Simulation summary

hexagonal molybdenum phosphide MoP [P$\bar{6}$m2], 10 GPa / GGA-PBE / a-axis length 3.187 angstrom / length of lattice vector c 3.168 angstrom / theoretical density 7.565 g cm⁻³ / mean nearest-neighbor separation 2.428 angstrom / shortest Mo–X distance (X in the first shell) 2.428 angstrom / d$_{max}$ from Mo to its first coordination shell 2.428 angstrom [lab value: MoP (P-6m2) at ambient pressure: density = 7.34 g/cm³; MoP (WC type, hexagonal, P-6m2) at ambient pressure: a = 3.23, c = 3.207 Å]
trigonal PdFe$_2$Co intermetallic [P3m1] / GGA-PBEsol / volume 12 A^3/atom